{"compound": "Ba2SrIn3Si3H3", "space_group": "R3, #146", "method": "MACE-MPA-0 (machine-learned potential)", "remark": "without LO-TO splitting", "maximum zone-center phonon frequency (no LO-TO splitting) [1/cm]": 981}
{"compound": "Ga2AlSb3", "space_group": "Cm, #8", "method": "r2SCAN meta-GGA", "atomic volume [Å3/atom]": 29.1}
{"compound": "B2Sc3N4P", "space_group": "I-4m2, #119", "method": "evGW0@r2SCAN", "calculated min. direct gap [eV]": 1.340}
{"compound": "IrPdSi2", "space_group": "Pmc21, #26", "method": "DFT-LDA", "remark": "doubtful: it includes the strain energy of another functional's geometry", "E_form [eV atom⁻¹]": -0.69}
{"compound": "Hf3CdC2", "space_group": "P63/mmc, #194", "method": "DFT (PBEsol)", "E_form [eV atom⁻¹]": -0.79}
{"compound": "6H-Ba4Ta2O9", "space_group": "P63/m, #176", "method": "LC-ωPBE", "calculated min. direct gap [eV]": 11.13}
{"compound": "Ba5Ga5Sn", "space_group": "P-6m2, #187", "method": "HSE06 hybrid DFT", "average DOS within approximately ±0.4 eV of the Fermi level [states/eV per atom]": 0.293}
{"compound": "LaFeC2", "space_group": "Cc", "method": "r2SCAN+rVV10", "calculated bandgap energy [eV]": 0.00}
{"compound": "BaSrCa4P2Bi2", "space_group": "P4mm, #99", "system": "ordering with P4mm symmetry, 0% of pairs unlike", "method": "r2SCAN meta-GGA", "energy per atom referenced to the I4mm atomic arrangement [meV per atom]": -2.756}
{"compound": "Ta2NbAsO10", "space_group": "Cm, #8", "method": "SCAN", "average electron effective mass [m₀]": 0.99}
{"compound": "Pb3AsClBr2", "space_group": "P4/mmm, #123", "method": "r2SCAN meta-GGA", "E_form [eV atom⁻¹]": -0.77}
{"compound": "CuNCO", "space_group": "P21/m, #11", "system": "-0.75% equibiaxial strain in (001)", "method": "DFT-LDA", "remark": "doubtful", "hole effective mass mh* harmonically averaged over directions [m₀]": 1.737}